TiSi2 (Cmcm), I migration by the interstitial mechanism, at rest I takes a site of Si and pushes that atom out, in the slowest direction, along [010] by r2SCAN+rVV10 + harmonic transition-state theory on rescaled r2SCAN geometries and vibrations (remark: not checked against measurements; the lowest interstitial has a host atom off its site, which may take a high barrier to reach; the small cell strains the interstitial, raising its energy; the small cell strains the saddle, raising its energy; a lower path may have been missed; most of the impurity would be trapped at vacancies, so a measured diffusivity would be lower; reaching this path from the most stable site may cost more) → log10 diffusivity (m²/s, T = 100 °C) -52.1, log10 diffusivity (m²/s, T = 400 °C) -31.7, log10 diffusivity (m²/s, T = 800 °C) -22.3, activation energy for diffusion from the Arrhenius slope at 400 °C 3.39 eV, log10 of the diffusion pre-exponential factor D_0 (m²/s) at 400 °C -6.3